Computed values

Within DFT (r2SCAN), ErNiGa4 in Cmcm is found to have a density of 8.46 g/cm³, a formation energy ΔEcp relative to the most competing phases of 7 meV/atom and a total density of states (TDOS) at EF of 0.29 per eV per atom. triclinic SrPbGeO5 in No. 2 was studied in DFT (r2SCAN), where its bulk modulus equals 94 GPa. When Lu2SiO5 (C2/c) is measured, the thermal conductivity is 5.3 W/(m K) (monoclinic C, single crystal) and the thermal conductivity is 4.9 W/(m K) (monoclinic, single crystal, 303 K, undoped). Within DFT (r2SCAN), X2-Lu2SiO5 in C2/c is found to have an a-axis lattice thermal conductivity at 300 K (r2SCAN, phonon BTE) of 3.66 W/m-K, a lattice thermal cond. κ_latt ∥ b (T = 300 K, r2SCAN, Boltzmann eq.) of 3.71 W/m-K, a lattice thermal conductivity along the c axis at 300 K (BTE, r2SCAN) of 3.40 W/m-K, a phonon mean free path at which the normalized cumulative κL reaches 0.5 (BTE with r2SCAN, T = 300 K) of 35.4 nm, an isotopically pure average lattice thermal conductivity at 300 K (r2SCAN, BTE) of 3.53 W/m-K and a four-phonon (4ph) share of scattering among the phonons responsible for heat transport at 300 K from the Peierls–Boltzmann equation in r2SCAN of 6.7 %. Experiment gives HfN (Fm-3m) a bulk modulus of 306 GPa (rock salt). Within DFT (r2SCAN), rock-salt HfN is found to have a bulk modulus of 284 GPa.